Simulation summary

Formula, Case, Functional, Remark, Result
Ir(C2H4)(CO)3(ads) → Ir(CO)3(ads) + C2H4(ads) on Ir(111), -, harmonic transition-state theory on rev-vdW-DF2, this method missed its lab check on barriers; an earlier saddle may be higher, log10 of the backward rate constant in site⁻¹ s⁻¹ at 300 °C and unit coverages 4.0
reaction cyclo[C(C)CCHC(CC)CHCH]* → CCHC(CC)CHCHCC* on Ru(0001) precovered with 9.8 O per nm², slab area 1.02 × 10⁻¹⁴ cm² per cell, harmonic transition-state theory on RPBE//rev-vdW-DF2, "the layer rearranges into a higher form than its reference, and a lower one may exist; an adsorbed state may be short-lived", log10 of the reverse rate constant in s⁻¹ at 300 °C 5.3
"Pt(CH3)2(CO)(ads) → Pt(CH3)2(ads) + CO(ads) on PtSi(011) with Si termination, axes b < a < c", -, harmonic transition-state theory on r2SCAN+rVV10//rev-vdW-DF2, the same calculation in rev-vdW-DF2 missed its lab check on barriers; a pose with a barely broken bond is lower, log10 of the backward rate constant in site⁻¹ s⁻¹ at 300 °C and unit coverages 8.7
reaction Ti(N(CH3)2)3(Cp)* → Ti(N(CH3)2)3* + (Cp)* on Si-terminated C54-TiSi2(111), -, harmonic transition-state theory on rev-vdW-DF2, this method missed its lab check on barriers; the surface itself rearranges; a much lower path may exist; DFT didn't follow the whole path, log10 of the backward rate constant in site⁻¹ s⁻¹ at 300 °C and unit coverages 2.0